Calculated properties

1. tetragonal barium titanate (110) on a cubic lead sulfide (100) substrate, fit 2: r2SCAN+rVV10 with HSE06 band edges valence-band edge of BaTiO3 above that of PbS -3.09 eV, conduction-band edge of BaTiO3 above that of PbS -0.248 eV
2. cubic Mg3NF3(100) on an orthorhombic LaOS(201) substrate: r2SCAN+rVV10 with HSE06 band edges valence-band edge of Mg3NF3 above that of LaOS -1.40 eV, conduction-band edge of Mg3NF3 above that of LaOS 1.57 eV